DFT results

With PBEsol, we obtain for Mg3InPt4Zn4 [Pmm2] a mean distance from In to its 16 nearest neighbours of 3.065 Å.